First-principles data

Li2Sn2S3(20-1) surface (C2/m) / r2SCAN meta-GGA (remark: on (20−1), next to S and Sn) / energy of H2's fragments side by side in r2SCAN 1.10 eV
K3BiO3 (I-43m) / r2SCAN meta-GGA / formation energy -1.52 eV per atom
CaPd2Ge2(105) surface (I4/mmm) / r2SCAN meta-GGA / work function 3.70 eV
Li3TlCl6 (R3) / PBE0 / band gap by PBE0 4.24 eV
Ba2MnZn2As2O2 (I4/mmm) / r2SCAN meta-GGA / energy of the cheapest swap of two unlike atoms 0.53 eV
Fe3Ni4Al (I4/mmm) / r2SCAN meta-GGA / density 7.82 g/cm³ / energy above competing phases 39 meV/atom / cohesive energy 4.74 eV/atom / states at Fermi level 0.47 per eV per atom
c-BP / HSE06 with spin-orbit coupling where it matters, averaged at 300 K, over all directions / mean hole mass in HSE06 0.43 mₑ
Cu8FeAl15O32 (C2/m) / r2SCAN+U / largest atomic moment 3.97 μB / magnetisation 0.00 T / lead of parallel spins over the best other order -10 meV per magnetic atom
CaMg2Bi2 (P-3m1) / r2SCAN+rVV10, from the elastic constants / longitudinal sound speed of a polycrystal 3.65 km/s / shear sound speed of a polycrystal 2.18 km/s / Debye temperature from the elastic constants 232 K
La3PbO (Pm-3m) / r2SCAN+rVV10 / density 8.23 g/cm³ / energy above competing phases -5 meV/atom / cohesive energy 5.39 eV/atom / states at Fermi level 0.90 per eV per atom
NaAsF6 (R-3) / r2SCAN+rVV10 / formation energy -2.62 eV per atom
ScMgCo4B4(101) surface (P21/m), no spin / r2SCAN meta-GGA / work function 4.00 eV
Pb8Sn7IrTe16 (Cm) / r2SCAN+rVV10 / bulk modulus 36 GPa
MgZn2Se3 (Imm2) / r2SCAN+rVV10 / formation energy -1.02 eV per atom
Nd3MgIn2 (P-3m1) / r2SCAN meta-GGA / bulk modulus 51 GPa
BaLa2PtO5 (P4/mbm) / r2SCAN+rVV10 / formation energy -2.96 eV per atom
BaIrSi (P213) / r2SCAN meta-GGA / magnetic moment 0.00 μB per atom
Ta7Ru6B8(12-31) surface (P6/m) / r2SCAN+rVV10 / work function 4.71 eV
La2NiBi (Pnma) / r2SCAN meta-GGA / elongation of the equilibrium shape 1.16 / flatness of the equilibrium shape 1.05 / share of the equilibrium shape on its main form of face 26 % / mean surface energy of the equilibrium shape 0.83 J/m² / formation energy of a 5 nm particle -0.603 eV per atom / sphericity of the equilibrium shape 0.95
ordered Zr0.875Ti0.125Mo2O8 (C2/m) / HSE06 hybrid DFT / calculated band gap 4.28 eV
high-temperature BaSiO3, Fe_{Si} defect / the study of a defect (r2SCAN, against HSE06's band edges) / defect's formation energy in mid-gap, under the growth that favours it 0.71 eV
HfTiCu(103) surface (P4/nmm), slab: large / r2SCAN meta-GGA / adsorption energy of S by r2SCAN -3.69 eV
Ag7ZnCr8Zr8S32 (Fmm2) / r2SCAN meta-GGA / shear modulus 26 GPa / Young's modulus 71 GPa
LiMgSn (F-43m) / r2SCAN meta-GGA / density 3.33 g/cm³ / energy above competing phases 133 meV/atom / cohesive energy 2.39 eV/atom / states at Fermi level 0.54 per eV per atom
Rb2MgSiTe4 (I-42m) / r2SCAN+rVV10 / shear modulus 12 GPa / Young's modulus 31 GPa
CuMg30AlO32 (P4/mmm) / NEVPT2 / energy of Ni²⁺'s ³T2 band 1.156 eV / energy of Ni²⁺'s ³T1(F) band 2.00 eV / energy of Ni²⁺'s ³T1(P) band 3.54 eV
BaGa2As2 (P21/c) / r2SCAN meta-GGA / density 5.45 g/cm³ / energy above competing phases -29 meV/atom / cohesive energy 3.50 eV/atom; vs experiment: BaGa2As2 (phase not stated): density = 5.53 g/cm³ (200 K, calculated from X-ray cell)
Ba2CoGe2O7 (P-421m) / HSE06 hybrid DFT / calculated band gap 3.71 eV
BaCuSn2 (Cmcm) / r2SCAN meta-GGA / volume 27.4 Å³ per atom
Sc5Ge2(110) surface (C2/c) / r2SCAN meta-GGA / surface energy 1.38 J/m²
ZrNiAl (P-62m) / r2SCAN+rVV10 / formation energy -0.67 eV per atom
Ba16Sn7GeO32 (C2/m) / r2SCANh / magnetic moment 0.00 μB per atom